Simulation summary

PbSiSb2 (R3m) was studied in PET-OMAD-S (machine-learned potential), where its atomic volume equals 31 Å³ per atom.

Al3Cu2 (P-3m1) was studied in WC, where its calculated band gap equals 0.0 eV.

Within SCAN, gold (Au) is found to have an electronic DOS in a window of about ±0.2 eV centered on the Fermi energy of 0.274 states/eV per atom and an average electron speed at the Fermi level of 13.91 10⁵ m/s.

L12 PtNi3 (Pm-3m) was studied in SevenNet-l3i5 (machine-learned potential), where its atomic volume equals 12 Å³ per atom.